Calculated properties

[optB88-vdW] MoTaSe4 (space group No. 8): DOS near EF (about ±0.2 eV) = 0.537 states/eV per atom